According to r²SCAN+rVV10 shifted to the HSE06 gap, hexagonal BiBa3Na3As2 (P-62m) has a calculated optical absorption onset relative to Eg of 0.17 eV, a direct absorption onset at α = 10 μm⁻¹ of 2.08 eV, a coefficient of direct absorption for 589 nm light of 10 per μm and an ideal PCE at 0.5 μm absorber thickness (direct transitions only) of 28.1 %.